First-principles data

Within r²SCAN+rVV10, a substrate-free HfO₂ film 5 cation layers thick, cut parallel to the (101) plane of the tetragonal P42/nmc crystal (indexed on a 3.6 × 3.6 × 5.2 Å cell, with 1 × (O replaced by 2 F) on each face per 45 Å² cell) (remark: not checked against measurements; the bare film is only metastable; it may have no barrier to the lower form; only metastable) is found to have an energy change from the bare film (per O replaced by 2 F, taking up HF and giving off H2O, negative if favorable) of -2.657 eV and a change in ionisation energy from the bare film (from the bulk band edge, mean of both faces) of 0.76 eV.

Within PBEsol on r²SCAN+rVV10 geometries, an unsupported (001) nanosheet comprising 6 cationic layers of orthorhombic Pca21-Hf₀.₅Zr₀.₅O₂ (polar axis c, Hf and Zr in alternate planes, with 1 × (O replaced by N on the positive face and O replaced by F on the negative face) per 26 Å² cell) (remark: not checked against measurements; rough, as the bare film leaves this phase) is found to have an energy change from the bare film (per pair of charges put on the faces, taking up HF and NH3 and giving off H2O, negative if favorable) of 2.311 eV.